DFT results

When polar orthorhombic (Pca21) ZrO2 with Sr on 3.12% of the cation sites and compensating vacancies on 1.56% of the O sites ((111) film at -2% biaxial strain, one quasi-random Zr31SrO63 cell) is calculated with r2SCAN+rVV10, the mean qB(Sr) is 1.59 e, the mean qB(Zr) is 2.68 e and the mean qB(O) is -1.34 e.